According to DD-PBE0 on HSE06 geometries, a nearest-neighbor Cl_O–N_O pair in m-ZrO2 (-1 charge state, spin-1/2, at O sites with 4 and 3 Zr neighbors at average distances of 2.21 and 2.09 Å respectively, near-C1 symmetry) has a net spin magnetization summed over all Cl sites of 0.01 electrons, a net spin magnetization summed over all N sites of 0.00 electrons, a net spin magnetization summed over all O sites of 0.28 electrons and a net spin magnetization summed over all Zr sites of 0.70 electrons.

At the DD-PBE0 on HSE06 geometries level, a nearest-neighbor Cl_O–Li_Ga pair in β-Ga2O3 (charge: 0 e, spin: 1/2, sites: Ga (CN = 4, mean d(Ga–O) = 1.84 Å) and O (CN = 3, mean d(O–Ga) = 1.91 Å), approx. symmetry: C1) shows a net spin magnetization summed over all Cl sites of 0.01 electrons, a net spin magnetization summed over all Ga sites of -0.02 electrons, a net spin magnetization summed over all Li sites of -0.01 electrons and a net spin magnetization summed over all O sites of 1.01 electrons.